| Crystal | Functional | Remark | Result |
|---|---|---|---|
| single Na atom on a pristine graphene monolayer without a substrate | rev-vdW-DF2 on r²SCAN+rVV10 geometries | the same calculation in r2SCAN+rVV10 missed its lab check; may not be converged | binding strength at the deepest site, measured from the isolated atom (positive if bound) 0.71 eV; ETS − E_free atom for penetration through the sheet 11.91 eV |
| Ni/GaSe monolayer with one upper-face Se monovacancy (one Ni atom, no substrate) | rev-vdW-DF2 on r²SCAN+rVV10 geometries | the same calculation in r2SCAN+rVV10 missed its lab check | binding strength at the deepest site, measured from the isolated atom (positive if bound) 5.39 eV; ETS − E_free atom for penetration through the sheet -3.14 eV |
| one Ir atom on defective free-standing monolayer 1H-MoS2 (a single V_S in the upper face) under 6% biaxial tension | HSE06+rVV10 on r²SCAN+rVV10 geometries | the same calculation in r2SCAN+rVV10 missed its lab check | binding strength at the deepest site, measured from the isolated atom (positive if bound) 5.48 eV; ETS − E_free atom for penetration through the sheet -5.22 eV |
| Al single atom on free-standing graphene with a V_C defect whose 3 nearest-neighbour atoms are substituted by N | r²SCAN+rVV10 | this method missed its lab check | binding strength at the deepest site, measured from the isolated atom (positive if bound) 5.87 eV; ETS − E_free atom for penetration through the sheet -4.00 eV; most favorable site energy measured from bulk aluminum -2.14 eV; energy of the penetration transition state referenced to bulk Al -0.27 eV; lowest-energy-site energy with respect to an adatom on the pristine monolayer -4.80 eV; transition-state energy for passing through the sheet, relative to an adatom on the pristine sheet -2.93 eV |